Simulation summary

antipolar orthorhombic (Pbca) ZrO2 with Y on 6.25% of the cation sites and compensating vacancies on 1.56% of the O sites, with the dopants filling adjacent cation planes in turn, normal to the polar phase's c axis, stress-free, Zr30Y2O63 cell | r2SCAN+rVV10 | effective coordination number of Y 5.9 | mean bond length of Y 2.233 Å | effective coordination number of Zr 6.8 | mean bond length of Zr 2.149 Å | effective coordination number of O 3.4 | mean bond length of O 2.151 Å
hydrogen-passivated silicon (111) surface, reaction SiCl4(g) + H* → SiCl3* + HCl(g) (exchange with a surface group; the two bonds swap partners) at a surface Si atom, 1.15 nm² cell | transition-state theory on HSE06-D3(BJ)//r2SCAN+rVV10 with a ωB97M-V cluster correction (remark: not checked against measurements) | log10 of the rate of crossing the barrier in s⁻¹ (from the gas at 1 Torr, per free site, 400 °C) -16.8 | log10 of the rate of crossing the barrier in s⁻¹ (from the gas at 1 Torr, per free site, 600 °C) -12.3 | log10 of the rate of crossing the barrier in s⁻¹ (from the gas at 1 Torr, per free site, 800 °C) -9.4 | log10 of the rate of crossing the barrier in s⁻¹ (from the gas at 1 Torr, per free site, 1000 °C) -7.4 | log10 of the rate constant of crossing the barrier in s⁻¹ (from the adsorbed state, 400 °C) -8.6 | log10 of the rate constant of crossing the barrier in s⁻¹ (from the adsorbed state, 600 °C) -3.7
low-cristobalite SiO2 (101) facet terminated by single silanols at 4.9/nm², surface O atom (bonded to H and Si, and to Zr of the adsorbate; level with the adsorbate-free surface's top heavy atom) beside the adsorbed product of the step O-Zr(NMe2)3* + NH3 → O-Zr(NH2)(NMe2)2* + HNMe2 (earlier: Zr(NMe2)4 binds at O-H and loses NMe2 as HNMe2), coverage 0.61 per nm² | r2SCAN on r2SCAN+rVV10 geometries (remark: the product may have lower forms) | Bader charge of O (ground state) -1.48 e | Bader charge of O (with the core hole, counting its charge) -0.91 e
the gas-phase dissociative ionization e⁻ + NbH2 → NbH + H⁺ + 2 e⁻ | r2SCAN-D4//ωB97X-D3(BJ) (remark: not checked against measurements) | thermochemical threshold energy at 0 K 16.23 eV
hydroxylated monoclinic HfO2(001), with 7.6 bridging OH per nm², band of the antisymmetric Hf-O stretch of O bonded to three Hf (mixed with the bend of OH bonded to three Hf; skeletal bend at Hf bonded to six O; the highest in wavenumber of 3 such; one mode per cell) at the reacting site after the step O-H* + HfCl4 → O-HfCl3* + HCl, 1.1 nm² cell | r2SCAN+rVV10 (remark: not checked against measurements; the product may have lower forms) | infrared intensity (per cell, field normal to the surface) 120 km/mol
cubic platinum (Pt) in Fm-3m, free-standing 0.78 nm thick (100) film, 4 atomic layers | r2SCAN on rescaled PBEsol geometries (remark: not checked against measurements) | excess energy over the bulk crystal (0 K) 0.490 eV/atom | excess energy per nominal surface area (0 K) 2.02 J/m²
NH3* + Cl* → NH2* + HCl* step on the (100) surface of HfN with mixed Hf/N termination | harmonic transition-state theory on optB88-vdW//rev-vdW-DF2 (remark: the same calculation in rev-vdW-DF2 missed its lab check on barriers; the program warned about an electronic state; freeing the products takes more than this barrier; a lower minimum lies just before the saddle; a reactant or product has no intact minimum) | log10 of the forward rate constant in s⁻¹ (200 °C, per site at unit coverages) -7.5 | log10 of the forward rate constant in s⁻¹ (300 °C, per site at unit coverages) -4.1 | log10 of the forward rate constant in s⁻¹ (400 °C, per site at unit coverages) -1.6
zinc-blende GeSi, O-H pair (O_i–H_i), an ordered alloy, charge 0, spin 1/2, about Cs symmetry, nucleus: O with 1 Si at 1.63 Å and 1 Ge at 1.85 Å, part of the defect, 2.6 Å from the atom with the most spin | hybrid DFT (HSE06) (remark: this charge is never the stable one) | isotropic ¹⁷O hyperfine coupling a -83.9 MHz | axial ¹⁷O hyperfine coupling b (A∥ = a + 2b) -3.53 MHz | net spin on the atom (in its Voronoi cell) 0.050 electrons | net s spin on the atom (in its PAW sphere) 0.009 electrons | net p spin on the atom (in its PAW sphere) 0.017 electrons